DFT results

DD-PBE0 on HSE06 geometries run on Si (silicon), Sc on a lattice site (Sc(Si)), charge 0, spin 1/2, about Cs symmetry, nucleus: Sc with 4 Si at 2.61 to 2.67 Å, part of the defect, 2.67 Å from the atom with the most spin (remark: not checked against measurements; sensitive to the k-mesh) finished: quadrupole coupling eQVzz/h of ⁴⁵Sc = 1.21 MHz